First-principles data

crystal; symmetry; system; theory; result
Ni2AlSiGe2; P1; -; GGA-PBEsol; E_f -0.40 eV atom⁻¹
PuPt2; Fd-3m; -; GGA-PBEsol; "density of states N(E) averaged over approximately EF ± 0.4 eV 2.221 states/eV per atom; spin polarization P close to the Fermi level 79.70 %; largest local magnetic moment (spin contribution) 4.968 μ_B"
Ga2PAs; Pca21; (110) surface, 9.6 Å film; PBEsol+SOC; E_vac − E_CBM 4.27 eV
AgNi2GaF8; Cmmm; (100) surface, 10.0 Å film; r²SCAN; magnetization M 0.33 μ_B/atom
MgPt2Ni; I4/mmm; (100) surface, 5.9 Å film; GGA-PBEsol; specific surface energy 1.94 J/m2
CaMgNiGe2; I-4m2; V_Ni (q = 0) defect, 25 atoms/cell; r²SCAN; "average outward relaxation of the first-neighbor shell around the defect 0.217 angstrom; largest atomic shift in the host crystal 0.218 angstrom"
Sc2Cu2Sn; Cmmm; -; r²SCAN+SOC; E_f -0.46 eV atom⁻¹
Y10Sn3As3; P-62m; H_i (q = 0) defect, 32 atoms/cell; HISS; density of states N(E) averaged over approximately EF ± 0.4 eV 0.512 states/eV per atom